Calculated properties

## tetragonal K4SeTe in P4/mmm, no. 123
PET-MAD-S 1.6 (machine-learned potential) results
ΔHf: -1.28 eV/atom

## trigonal In3Ga5P8 in P3m1, no. 156
PBEsol results
ΔHf: -0.29 eV/atom

## TiZnGa2 in P4/mmm
LDA results
ΔHf: -0.49 eV/atom

## T2-MgAl2C2
PBEsol results
ΔHf: -0.09 eV/atom

## hexagonal Ni3Si in P63/mmc, no. 194
HSE06 results
remark: doubtful: it includes the strain energy of another functional's geometry
ΔHf: -0.37 eV/atom
lab value: Ni3Si (β', cubic, Pm-3m): formation enthalpy -35.5 kcal/mol

## rhombohedral HfInSe2 in R-3m, no. 166
PBEsol results
ΔHf: -0.92 eV/atom

## tetragonal TaAgPtZn in I-4m2, no. 119
optB86b-vdW results
ΔHf: -0.15 eV/atom

## monoclinic Sn6AsP5 in Cm, no. 8
SCAN+rVV10 results
ΔHf: 0.05 eV/atom

## NbAu5 in Cmmm
HSE06 results
ΔHf: 0.08 eV/atom

## rhombohedral NaFeO3 in R-3c, no. 167
LDA results
remark: not the ground state; doubtful: it includes the strain energy of another functional's geometry
ΔHf: -1.50 eV/atom

## Ti4WRu3 in P4/mmm
SevenNet-l3i5 (machine-learned potential) results
ΔHf: -0.60 eV/atom

## monoclinic Mo2SSeTe2 in Pm, no. 6
optB88-vdW results
ΔHf: -0.45 eV/atom

## trigonal BaLaZn2Sb2 in P-3m1, no. 164
WC results
ΔHf: -0.68 eV/atom

## hexagonal NbCoGe in P63mc, no. 186
r2SCAN results
ΔHf: -0.41 eV/atom

## orthorhombic ScZnGaAl in Pmmm, no. 47
AM05 results
ΔHf: -0.48 eV/atom

## cubic AlPd3 in Pm-3m, no. 221
r²SCAN+D3(BJ) results
ΔHf: -0.61 eV/atom